Simulation summary

Zr2PbC MAX phase, (11-20) surface, d_slab = 5.1 Å
functional: hybrid DFT (HSE06)
calculated VBM–CBM gap: 0.0 eV

monoclinic Hf2TaS4Se2 (C2/m, monoclinic), two-dimensional structure, 4-layer stack
functional: HSE06+D3(BJ)
calculated VBM–CBM gap: 0.0 eV